With r2SCAN meta-GGA, we obtain for the (110) surface plane of cubic Mg4Pd3Sb4 (P-43m) (remark: on the Mg2PdSb2 side of (110), nearest to Pd) an activation barrier E_a for dissociative adsorption of H2(g) calculated with the r2SCAN functional of 0.28 eV, a r2SCAN H2* dissociation barrier of 0.36 eV, a r2SCAN TS energy for H2 dissociation relative to the gas-phase molecule and clean surface of 0.28 eV and a final-state energy for H2 dissociation onto adjacent sites (r2SCAN) of 0.10 eV.